Simulation summary

| formula | symmetry | system | functional | remark | result |
|---|---|---|---|---|---|
| w-ZnO with 4.17% Ge and 4.17% compensating vacancies on the cation sublattice | - | fully relaxed, single Zn44Ge2O48 SQS | r2SCAN | the same calculation in r2SCAN+rVV10 missed its lab check | high-frequency dielectric constant perpendicular to the c axis 4.21; high-frequency dielectric constant parallel to the c axis 4.27 |
| gaseous CoCp(N2)⁺ | - | quartet, cation of: (cyclopentadienyl)(dinitrogen)cobalt | PBE0-D3(BJ)//ωB97X-D3(BJ) | the doublet is spin-contaminated, so the true gap may differ much | relative electronic energy of the doublet state (quartet = 0) 0.36 eV |
| Mo(110), with half a layer of O in threefold hollows (2×1) | - | C atom (in C11H13Hf; bonded to 3 H and Hf) of reacted HfCp2Me2 (split into C11H13Hf (on O) and CH3 (on Mo)), coverage 0.89 per nm² | r²SCAN+rVV10 | other products may be lower | min. C-H bond distance 1.09 angstrom; longest C–H bond length 1.11 angstrom; bond length d(C-Hf) 2.29 angstrom; height z (z = 0 at the top heavy atom of the adsorbate-free surface) 2.0 angstrom |
| (0001) face of ruthenium with 25% of its hcp hollows filled by oxygen in a 2×2 superstructure | - | surface Ru atom (bonded to 9 Ru, and to Cl of the adsorbate; 1.2 Å below the adsorbate-free surface's top heavy atom; one of 2 alike) beside intact adsorbed MoCl5, θ = 0.99 nm⁻² | RPBE ΔSCF on r²SCAN+rVV10 geometries | its lab check passed, but had no case like this; at best metastable, as a reacted form is lower | Ru 3d5/2 BE (vs. E_F, one-point calibration to experiment) 279.70 eV; Ru 3d5/2 chemical shift referenced to the substrate's own Ru 3d5/2 line -0.29 eV |
| electron-impact ion-pair formation from gas-phase BaI2 giving BaI⁺ and I⁻ | - | - | ωB97M-V//ωB97X-D3(BJ) | not checked against measurements | thermodynamic threshold (T = 0 K) 5.84 eV |
| SiBrN(CH3)2* → N(CH3)2* + SiBr* on Si-terminated tetragonal WSi2(112) | - | - | harmonic transition-state theory on optB88-vdW//rev-vdW-DF2 | the same calculation in rev-vdW-DF2 missed its lab check on barriers | decadic logarithm of the forward rate coefficient in s⁻¹ at 200 °C 11.7; decadic logarithm of the forward rate coefficient in s⁻¹ at 300 °C 12.0; decadic logarithm of the forward rate coefficient in s⁻¹ at 400 °C 12.2; log10 of the reverse rate constant in s⁻¹ at 300 °C, per site at unit coverages 9.8 |
| diamond cubic Si | Fd-3m | Au on Si's site next to B on Si's site, charge +1, spin 1/2, about C3v symmetry, nucleus: Si with 4 Si at 2.35 to 2.39 Å, 3.61 Å from the atom with the most spin, mean of 3 alike | PBEsol on HSE06 geometries | sensitive to the k-mesh | Voronoi spin population of the atom 0.039 electrons |
| crystalline NiCl2 | R-3m | etch reaction NiCl2(s) + 2 H2(g) → NiH2(g) + 2 HCl(g) | RPBE//r²SCAN+rVV10 | only r2SCAN+rVV10 has a lab check's verdict; another spin state is close in energy | overall ΔE per removed atom 3.73 eV |
| layered h-Al0.75Sc0.25N (constrained flat) with 12.5 cat.% Ca and charge-compensating nitrogen vacancies (4.17% of N sites) | - | fully relaxed, single Al30Sc12Ca6N46 SQS | r²SCAN+rVV10 | not checked against measurements; an electronic state is unsure | cell parameter a 3.486 angstrom; lattice constant c 4.324 angstrom |
| alpha-quartz SiO2 | P3221 | B on Si's site next to Mg on Si's site, charge -2, spin 1/2, about C1 symmetry | DD-PBE0 on HSE06 geometries | - | summed spin population Σρ(B) -0.01 electrons; summed spin population Σρ(Mg) 0.00 electrons; summed spin population Σρ(O) 1.01 electrons; summed spin population Σρ(Si) 0.00 electrons |
| 4H-SiC | - | substitutional Ni impurity at the Si site, at a hexagonal (h) Si lattice site, total spin moment 1 μB in the +1 charge state and 2 μB in the 0 charge state | r2SCAN | such energies were too low in their lab check | vertical luminescence energy for conduction-band electron capture, initial defect charge +1 2.04 eV; vertical absorption energy for exciting an electron from the defect at charge 0 to the conduction band 2.51 eV; classical (Franck-Condon) emission energy for radiative hole capture at charge 0 0.09 eV; vertical photoionization energy for hole emission from charge state +1 0.56 eV |
| amorphous In-Zn mixed oxide with a molar In-to-Zn ratio of 5:1 | - | O atom (neighbours In at 2.11 Å (which has 5 O), In at 2.13 Å (6 O), In at 2.30 Å (5 O), In at 2.38 Å (6 O); 1.7 Å from the defect) at an O vacancy (charge +2; the missing O was bonded to 3 In; nearest metals In at 2.0 Å, In at 2.3 Å, In at 2.7 Å, In at 3.2 Å and In at 3.3 Å) | r²SCAN ΔSCF | not checked against measurements; a learned potential made the glass; without the cell's charged background, about 0.2 eV higher per unit of positive charge | ΔE_B(O 1s) with respect to the pristine-film O average 0.63 eV |
| the product complex of the gas-phase abstraction MoOCl3 + SiH3 → MoOCl2 + SiH3Cl | - | triplet | PBE0-D3(BJ)//ωB97X-D3(BJ) | not checked against measurements | relative enthalpy at 298 K (vs. separated reactants) -148.6 kJ/mol |
| gas-phase reaction Ir(MeCp)(C4H6) → Ir(MeCp) + butadiene | - | C4H6: butadiene | a collision-limit estimate on PBE0-D3(BJ) | not checked against measurements | log10 of an upper bound on the high-pressure rate constant in s⁻¹ at 200 °C -29.8; log10 of an upper bound on the high-pressure rate constant in s⁻¹ at 300 °C -20.9; log10 of an upper bound on the high-pressure rate constant in s⁻¹ at 400 °C -14.7 |
| the gas-phase reaction GaCl2(NHEt) → GaCl2(NH2) + C2H4 | - | - | CCSD(T)//PBE0-D3(BJ) | not checked against measurements | enthalpy of activation at 298 K (one step) 306.1 kJ/mol |
| bare W(110) | - | reaction HfI4 → HfI3* + I* at a full inhibitor layer of pyridine (bound by pyridine → C5H4N* + ½ H2; 4.7 per nm²), 1.48 nm² cell | optB88-vdW//r²SCAN+rVV10 | not checked against measurements; from a constrained structure, not a true saddle; the inhibitors move aside, over an unknown barrier | ΔE_TS (vs. separated reactants) 0.12 eV; energy barrier with respect to the adsorbed state 0.74 eV; shift of the transition-state energy by the inhibitor, inhibited less uninhibited surface, each at its best site 4.59 eV |
| tetragonal (P42/nmc) ZrO2 with Sc on 3.12% of the cation sites and Nb on 3.12% of the cation sites | - | stress-free, one quasi-random Zr30ScNbO64 cell | LDA | not checked against measurements | shortest lattice parameter of the pseudocubic cell 5.027 angstrom; intermediate pseudocubic lattice parameter 5.028 angstrom; maximum pseudocubic lattice parameter 5.107 angstrom |
| amorphous TiO2 film surface with an areal OH density of 4.1/nm² | - | reaction O-H* + HfCl4 → O-HfCl3* + HCl at a full inhibitor layer of acetylacetone (enol) (bound by Hacac + OH* → C5H7O2* + H2O; 2.0 per nm²), supercell area of 1.46 nm² | r²SCAN+rVV10 | not checked against measurements; one patch of a glass that a learned potential made | ΔE_TS (vs. separated reactants) -1.15 eV; energy barrier with respect to the adsorbed state 0.78 eV; shift of the transition-state energy by the inhibitor, inhibited less uninhibited surface, each at its best site 0.32 eV; reaction energy before product desorption, relative to the separated reactants -1.44 eV; reaction energy including product desorption, relative to the separated reactants -0.99 eV |
| non-crystalline InGaZnO4 | - | O atom (bonded to 2 Ga and 1 Zn; 3.20 Å from the defect) at interstitial H (charge -1; as a hydroxyl; nearest metals Zn at 2.5 Å, Zn at 2.5 Å, Ga at 2.7 Å, In at 2.9 Å and Ga at 3.0 Å) | HSE06 on r²SCAN geometries | such values missed their lab check; a learned potential made the glass; it may ionize in a larger cell; metals trap two of the electrons, and in HSE06 such forms are almost never as stable as charge +1 | ¹⁷O quadrupolar coupling constant C_Q 5.24 MHz |
| gas-phase reaction Al(allyl)Cl2 → AlCl2 + allyl | - | - | PBE0-D3(BJ) | not checked against measurements | BDE at 298 K 264.8 kJ/mol; reaction entropy at 298 K and 1 bar 166 J/(mol K) |
| gas-phase dissociation GeCl3(OiPr)⁻ → GeCl2(OiPr)⁻ + Cl | - | - | ωB97M-V//ωB97X-D3(BJ) | not checked against measurements | E_diss at 0 K 1.92 eV |
| hydroxylated rutile SnO2(110), with 4.7 terminal OH and 4.7 bridging OH per nm² | - | surface O atom (bonded to Sn, and to Hf of the adsorbate; level with the adsorbate-free surface's top heavy atom) beside the adsorbed product of the step O-H* + HfCl4 → O-HfCl3* + HCl, θ = 0.78 nm⁻² | PBEsol ΔSCF on r²SCAN+rVV10 geometries | its lab check passed, but had no case like this; the product may have lower forms | O 1s XPS peak position on a binding-energy scale zeroed at the adsorbate-free surface's vacuum level and calibrated with one measured line 535.22 eV; O 1s chemical shift referenced to the substrate's own O 1s line -0.72 eV |
| gas-phase dissociative electron attachment e⁻ + GeMe2 → GeMe⁻ + CH3 | - | - | r²SCAN-D4//ωB97X-D3(BJ) | not checked against measurements; a structure keeps a stray imaginary mode | thermodynamic threshold (T = 0 K) 1.56 eV |
| fourth transition state in the aqueous cleavage of the Si-N bond of Si(NH2)2F-NHSiH3 (a cluster model of silicon nitride) by HF | - | 3 further explicit waters, etchant at 1 mol/L, associative path; at this point: H transfer | ωB97M-V/SMD//B3LYP-D4 | - | Wiberg bond index of the Si–N bond to the leaving group 0.51; partial charge on the central Si from IAO population analysis 1.85 e; IAO atomic charge on the departing N atom -1.03 e |